Formula & System & Theory & Remark & Result \\
\hline
Ru(0001) (clean surface) & S atom (bonded to H and C, and to 2 Ru of the surface) of intact adsorbed MeSH, coverage 0.99 per nm² & r²SCAN+rVV10 & at best metastable, as a reacted form is lower & interatomic distance between bonded S and H atoms 1.36 angstrom; interatomic distance between bonded S and C atoms 1.82 angstrom; S–Ru bond length to the surface 2.31 angstrom; height h above the top non-H atom of the adsorbate-free slab 1.9 angstrom \\
Ir(111) (clean surface) & S atom (bonded to 2 H, and to Ir of the surface) of intact adsorbed H2S, coverage 0.98 per nm² & r²SCAN+rVV10 & at best metastable, as a reacted form is lower & interatomic distance between bonded S and H atoms 1.36 angstrom; S–Ir bond length to the surface 2.32 angstrom; height h above the top non-H atom of the adsorbate-free slab 2.4 angstrom \\
hydroxylated monoclinic HfO₂ (1̄11) facet with 2.3 terminal OH and 2.3 μ-OH groups per nm² & S atom (bonded to H and C, and to Hf of the surface; donating an H bond to O) of intact adsorbed EtSH, coverage 0.76 per nm² & r²SCAN+rVV10 & - & interatomic distance between bonded S and H atoms 1.38 angstrom; interatomic distance between bonded S and C atoms 1.83 angstrom; S–Hf bond length to the surface 2.81 angstrom; length of the hydrogen bond donated to oxygen, measured between H and the acceptor 1.82 angstrom; height h above the top non-H atom of the adsorbate-free slab 1.0 angstrom \\
O-covered Mo(110) (0.50 ML, threefold sites, 2×1) & S atom (bonded to H and C, and to Mo of the surface) of intact adsorbed BuSH, coverage 0.89 per nm² & r²SCAN+rVV10 & at best metastable, as a reacted form is lower & interatomic distance between bonded S and H atoms 1.35 angstrom; interatomic distance between bonded S and C atoms 1.83 angstrom; S–Mo bond length to the surface 2.59 angstrom; height h above the top non-H atom of the adsorbate-free slab 1.4 angstrom \\
NH₂/H-terminated AlN(101̄0) (one NH₂ on each top-layer Al, one H on each top-layer N) & S atom (in SH, which has no bond to the surface; bonded to H; accepting 5 H bonds from N) of reacted H2S (split into SH (with no bond to the surface) and H (on N)), coverage 1.08 per nm² & r²SCAN+rVV10 & other products may be lower & interatomic distance between bonded S and H atoms 1.34 angstrom; shortest H-bond length H···A (accepted from N) 2.14 angstrom; height h above the top non-H atom of the adsorbate-free slab 1.3 angstrom \\
a-SiO₂ (4.1 OH/nm²) & S atom (in a molecule with no bond to the surface; bonded to H and C; accepting an H bond from O, donating an H bond to O) of intact adsorbed PhSH, coverage 0.69 per nm² & r²SCAN+rVV10 & one small patch, and a learned potential made the glass; the surface is metastable, as it has a lower form & interatomic distance between bonded S and H atoms 1.35 angstrom; interatomic distance between bonded S and C atoms 1.77 angstrom; length of the hydrogen bond accepted from oxygen, measured between H and the acceptor 2.16 angstrom; length of the hydrogen bond donated to oxygen, measured between H and the acceptor 2.22 angstrom; height h above the top non-H atom of the adsorbate-free slab 0.9 angstrom \\
bare a-InGaZnO₄ surface & S atom (in SH; bonded to H, and to 2 Zn of the surface) of reacted H2S (split into SH (on Zn) and H (on O)), coverage 0.86 per nm² & r²SCAN+rVV10 & one small patch, and a learned potential made the glass; other products may be lower & interatomic distance between bonded S and H atoms 1.34 angstrom; shortest adsorbate–surface S–Zn distance 2.33 angstrom; S-Zn bond length to surface (max) 2.42 angstrom; height h above the top non-H atom of the adsorbate-free slab 0.5 angstrom \\
Ge(100)-(2×1), with one SH and one H on each dimer, and every SH on the same side of the row & surface S atom (bonded to H and Ge; 0.1 Å below the surface's top heavy atom; one of 4 alike) & r²SCAN+rVV10 & - & interatomic distance between bonded S and H atoms 1.35 angstrom; interatomic distance between bonded S and Ge atoms 2.24 angstrom \\